First-principles data

At the vdW-DF3-opt1 level, a (001)-oriented surface of cubic Zr2C (film 7.0 angstroms in thickness) shows a N(E) within ~0.2 eV of E_F of 0.771 states/eV per atom.
At the HLE17 level, a (100)-oriented surface of tetragonal Y2CaAs2 (P4/mbm) (film 11.6 angstroms in thickness) shows a N(E) within ~0.2 eV of E_F of 0.463 states/eV per atom.
According to DFT-LDA, a (100)-oriented surface of tetragonal Nb2TiSi2 (P4/mbm) (film 10.0 angstroms in thickness) has a N(E) within ~0.2 eV of E_F of 0.853 states/eV per atom.
According to r2SCAN meta-GGA, a (100)-oriented surface of monoclinic In2Au3Pt (C2/m) (film 12.7 angstroms in thickness) has a N(E) within ~0.2 eV of E_F of 0.263 states/eV per atom.
According to optB86b-vdW, Mg6Ir2Ag (P-3m1) has a N(E) within ~0.2 eV of E_F of 0.430 states/eV per atom.
According to HSE12s, the (101) surface of Zr2Ni2Au (P4/mbm) (10.4 Å film) has a N(E) within ~0.2 eV of E_F of 0.550 states/eV per atom.
According to r2SCAN meta-GGA, NaCl-type CeSb has a N(E) within ~0.2 eV of E_F of 1.101 states/eV per atom, an average Fermi velocity of 0.534 10⁵ m/s, a DOS spin polarization near E_F of 95.01 % and a highest spin moment of any atom of 0.973 μB. Measurements on it find an ordered moment of 2.06 μB (NaCl structure, for Ce).
According to r2SCAN+SOC, a (100)-oriented surface of orthorhombic PtRhW (Imm2) (film 5.5 angstroms in thickness) has a N(E) within ~0.2 eV of E_F of 0.753 states/eV per atom.
According to HSE06 hybrid DFT, a (10-10)-oriented surface of hexagonal Ni5Mo (P-62m) (film 15.1 angstroms in thickness) has a N(E) within ~0.2 eV of E_F of 0.616 states/eV per atom.
According to AM05, a (100) film of PdYBC (film thickness ~9 Å, plane indexed on the ordered lattice, Rh replacing the outermost Pd atoms) has a N(E) within ~0.2 eV of E_F of 0.308 states/eV per atom.
At the DFT (PBEsol) level, a (100)-oriented surface of tetragonal PdBaGe3 (I4mm) (film 9.1 angstroms in thickness) (remark: doubtful) shows a N(E) within ~0.2 eV of E_F of 0.406 states/eV per atom.
According to DFT (PBEsol), the (001) surface of MnPt2Cu6 (C2/m) (11.1 Å film) (remark: not the ground state) has a N(E) within ~0.2 eV of E_F of 0.401 states/eV per atom, a DOS spin polarization near E_F of 1.84 % and a highest spin moment of any atom of 3.555 μB.